DFT-HSE06 predicts that rhombohedral Mg<sub>4</sub>SnSi<sub>3</sub>N<sub>8</sub> [R3m, rhombohedral] (remark: doubtful: it includes the strain energy of another functional's geometry) has an energy of mixing from MgSnN2 and MgSiN2 in the R3m structure of 16.81 meV/atom.
DFT-HSE06 gives a (11-20)-oriented surface of rhombohedral Be<sub>3</sub>ZnS<sub>2</sub>Se<sub>2</sub> [R3m, rhombohedral] (3.6 Å thin film) a theoretical band gap of 4.75 eV.
MACE-MPA-0 (machine-learned potential) gives neutral nitrogen at an interstitial site in orthorhombic ordered W<sub>0.5</sub>Mo<sub>0.5</sub> [Cmme, orthorhombic] (W-rich limit, 36-atom supercell under -1.6% (001) biaxial strain ({110} of the parent cubic lattice)) a formation energy of 1.46 eV.
HSE03 gives a (0 1 0)-oriented surface of monoclinic AgAlSSe [Cc, monoclinic] (4.2 Å thin film) an electron affinity of 3.27 eV.